compound  symmetry  system  functional  remark  CBM depth below vacuum (semi-local functional) [eV]  semilocal IP [eV]  observed
Al4CON2  I-42m, No. 121  (110) face  r2SCAN+rVV10  from the mean of two faces 0.6 eV apart  3.22  5.66  -
BaNi2(AsO4)2  R-3  (0001) surface  r2SCAN+U+rVV10  -  1.45  5.20  -
Bi4As2Se3  P-3m1  (0001) surface  r2SCAN+rVV10  -  5.07  5.56  -
zinc-blende CdSe  -  (110) face  r2SCAN+rVV10  -  4.94  5.96  CdSe (hexagonal, P63mc): electron affinity 4.95 eV; CdSe (phase not stated): ionisation energy 6.62 eV (single crystal, (110) face, 1x1 surface)
Pb5Zr4TiO15  Cm, No. 8  (010) face  r2SCAN+rVV10  about 0.9 eV more on a face of like energy  2.45  5.71  -
jervisite (NaScSi2O6)  -  (110) face  DFT (r2SCAN)  -  1.75  7.41  -
Mg(SCN)2  C2/c, No. 15  (100) face  DFT (r2SCAN)  -  3.13  6.65  -
SrZrGeO5  C2/c, No. 15  (100) face  r2SCAN+rVV10  -  2.45  6.80  -
wolframite-type MnMoO4  -  (010) face  r2SCAN+rVV10  -  4.25  5.39  -
RaBe(PO4)F  Cc  (010) surface  r2SCAN+rVV10  -  0.87  7.51  -
zinc-blende MgS  -  (110) face  r2SCAN+rVV10  -  2.70  6.84  -
Li7NbO6  R3, No. 146  (0001) face  r2SCAN+rVV10  -  0.29  4.56  -
double perovskite Ba2NiMoO6  Fm-3m  (111) surface  r2SCAN+U+rVV10  about 1.4 eV more on a face of like energy  2.17  4.91  -
LaC2BrO6  C2/c  (22-1) surface  r2SCAN+rVV10  -  3.65  7.42  -
La3AlO6  Cmc2_1, No. 36  (110) face  r2SCAN+rVV10  -  0.34  5.02  -
RbCdBr3  Pnma, No. 62  (011) face  DFT (r2SCAN)  about 0.3 eV less on a face of like energy  3.49  6.98  -
Zn2GaO2N  Cmc2_1, No. 36  (100) face  DFT (r2SCAN)  -  4.29  5.85  -
perovskite CaCrO3  -  (110) face  DFT (r2SCAN)  -  4.77  5.16  -
Ca3TeO6  P21/c  (10-2) surface  r2SCAN+rVV10  about 1.8 eV more on a face of like energy  0.58  4.96  -
Bi2SiO5  Cmc2_1, No. 36  (310) face  r2SCAN+rVV10  -  3.55  6.83  -
BaYCuS3  Cmcm, No. 63  (130) face  r2SCAN+rVV10  -  2.70  4.07  -
Tl5Hg2I4Br5  I4/mcm  (001) surface  r2SCAN+rVV10  -  3.42  5.74  -
sulvanite-type Cu3VTe4  -  (100) face  r2SCAN+rVV10  -  3.67  4.40  -
two-layer pseudowollastonite (CaSiO3)  -  (10-1) face  r2SCAN+rVV10  -  2.40  7.78  -
CdGaAsS  R3m, No. 160  (11-20) face  r2SCAN+rVV10  -  4.29  5.45  -
rock-salt InN  Fm-3m  (100) surface  r2SCAN+rVV10  -  3.96  4.43  InN (P63mc): electron affinity 5.7 eV
MgH2  Pbca, No. 61  (211) face  r2SCAN+rVV10  -  2.87  5.44  -
NaInO2  R-3m, No. 166  (10-14) face  r2SCAN+rVV10  -  2.85  5.54  -
GaAlSb2  I-42d  (110) surface  r2SCAN+rVV10  -  3.75  4.85  -
Zn4SeS3  P-43m  (110) surface  r2SCAN+rVV10  -  3.82  6.22  -
ZrMo2O8  P-3m1, No. 164  (0001) face  r2SCAN+rVV10  -  5.67  9.21  -
Sc2TiO5  Cmc21  (110) surface  r2SCAN+rVV10  -  2.99  6.72  -